r2SCAN run on cubic HoAgCdZn [F-43m, No. 216] finished: mean atomic volume = 19.7 Å³ per atom
r2SCAN run on monoclinic LaSI (lanthanum sulfide iodide) [P21/c, No. 14] finished: D_calc = 5.07 g/cc, E_compound − E_competing phases = 20 meV per atom, cohesive energy per atom = 4.92 eV per atom; vs experiment: LaSI (orthorhombic, Pbca): density 5.18 g/cm³ (X-ray density)
PBEsol run on orthorhombic BaPdBiSb [Cmcm, No. 63] finished: E_f = -0.76 eV per atom
r2SCAN run on tetragonal KBa2AlTe4 [I-42m, No. 121] finished: D_calc = 4.80 g/cc, cohesive energy per atom = 3.67 eV per atom